Simulation summary

We ran PBEsol on HSE06 geometries on an iron substitutional on silicon (Fe_Si) in zinc blende SiC (3C polytype, charge +2, spin 1, about Td symmetry, nucleus: C with 4 Si at 1.88 to 1.90 Å, 4.74 Å from the atom with the most spin, mean of 12 alike) (remark: may be spin-contaminated) and found that its carbon-13 contact hyperfine coupling is 0.75 MHz, its dipolar part of the ¹³C hyperfine interaction, (A∥ − A_iso)/2 is -0.22 MHz and its site spin magnetisation (Voronoi-cell integration) is 0.000 electrons.